Simulation summary

formula & system & functional & remark & core-level Zn 2p3/2 binding energy (from the vacuum level of the adsorbate-free surface, calibrated to one measured line) [eV] \\
\hline
a-InGaZnO$_4$ with OH coverage of 6.9 nm⁻² & surface Zn atom (bonded to 5 O; 2.5 Å below the adsorbate-free surface's top heavy atom) beside reacted AlMe3 (split into C2H6Al (on O) and CH3 (on Ga)), coverage 0.86 × 10¹⁴ cm⁻² & HSE06 ΔSCF on r²SCAN+rVV10 geometries & its lab check passed, but had no case like this; one small patch, and a learned potential made the glass; the surface is metastable, as it has a lower form; its calibration, in a metal, may not carry over; other products may be lower & 1026.04 \\
hydroxylated wurtzite ZnO(0001) with a bridging OH density of 5.6 × 10¹⁴ cm⁻² & surface Zn atom (bonded to 3 O, and to O of the adsorbate; 1.4 Å below the adsorbate-free surface's top heavy atom) beside the adsorbed product of the step O-H* + MoO2Cl2 → O-MoO2Cl* + HCl, coverage 0.92 × 10¹⁴ cm⁻² & HSE06 ΔSCF on r²SCAN+rVV10 geometries & its lab check passed, but had no case like this; the slab has an unscreened polarization field; the slab's own field lowers the top's lines by roughly 0.2 eV against the substrate's; its calibration, in a metal, may not carry over; the product may have lower forms & 1024.40 \\